DFT results

compound	space group	system	theory	remark	Franck–Condon relaxation energy in charge state +2 after a vertical transition from charge state +1 [eV]	electron–phonon coupling strength (Huang–Rhys factor) in charge state +2, from the geometry of charge state +1
HfO2	Pca21	Ti on Hf's site, net spin 2 μB at charge +2 and 1 μB at charge +1	DD-r2SCAN	the same atoms are lower as another defect; from an extrapolated curve; such values missed their lab check	1.29	41